DFT results

We ran LDA on a K$_{2}$MgCoH$_{6}$(11$\bar{2}$0) slab (P$\bar{3}$m1) (8.6 Å thick layer) (remark: doubtful: it includes the strain energy of another functional's geometry) and found that its surface energy is 0.34 J/m2.